DFT results

We ran PET-OMat-S (machine-learned potential) on ordered Zr₀.₇₅Ti₀.₂₅N (R3̄m, #166) (-1% biaxial strain in the (0001) plane) and found that its atomic volume is 11 A^3/atom.